DFT results

compound & symmetry & case & functional & remark & result \\
\hline
the aqueous cleavage of the Si-O bond of Si(OSiH3)(OH)2-OSiH3 (a cluster model of SiO2) by H3PO4 & - & 3 further explicit waters, etchant at 1 mol/L, an alternative to the lowest path found, associative path & r2SCAN-D4/SMD//B3LYP-D4 & this method missed its lab check & Gibbs free energy barrier at 25 °C (largest rise from the reactants or any preceding minimum) 69.3 kJ/mol \\
elementary step CH$_{3}$I* → CH$_{3}$* + I* on the Al-terminated (110) surface of γ-TiAl & - & - & RPBE//rev-vdW-DF2 & not checked against measurements & Δ$_{r}$E for separately adsorbed species -1.08 eV \\
GaAs & F-43m & interstitial Ni at the As core of the 30° Shockley partial, Burgers vector 1/6⟨112⟩, line along ⟨110⟩, glide plane (111), core structure: glide set, with its core atoms paired along the line, one defect per 16.0 Å of line & HSE06 on r2SCAN geometries & the same calculation in r2SCAN missed its lab check in Si; includes the potential of a charged line, which depends on the cell & E$_{b}$ to the dislocation (E$_{b}$ > 0 attractive), E$_{F}$ at midgap, q$_{core}$ = -1, q$_{bulk}$ = 0 0.92 eV \\
3C-SiC & F-43m & Fe on C's site, with the pure elements as reservoirs & r2SCAN with HSE06 band edges & not checked against measurements & defect formation energy with E$_{F}$ halfway between the VBM and CBM 4.96 eV; q minimizing the formation energy E$_{f}$(q) at E$_{F}$ = E$_{g}$/2 above the VBM 1 e \\